First-principles data

DFT-LDA run on KLiTlSb [#160] (remark: doubtful: it includes the strain energy of another functional's geometry) finished: E_form = -0.38 eV atom⁻¹
DFT (r2SCAN) run on Pb2CdO2I2 [#12] (remark: doubtful: it includes the strain energy of another functional's geometry) finished: E_form = -1.16 eV atom⁻¹
SevenNet-0 (machine-learned potential) run on Hf2TaIr5 [#55] finished: E_form = -0.83 eV atom⁻¹
DFT-LDA run on TiSnS3Se [#6] (remark: doubtful: it includes the strain energy of another functional's geometry) finished: E_form = -0.88 eV atom⁻¹
DFT (r2SCAN) run on Hf5ZrIr4Cu2 [#12] finished: E_form = -0.78 eV atom⁻¹
DFT (PBEsol) run on Si5C3Sn2 [#8] finished: E_form = 0.33 eV atom⁻¹
hybrid DFT (HSE06) run on RuCu8 [#139] finished: E_form = 0.16 eV atom⁻¹
hybrid DFT (HSE06) run on YPd2Si [#194] (remark: doubtful: it includes the strain energy of another functional's geometry) finished: E_form = -1.04 eV atom⁻¹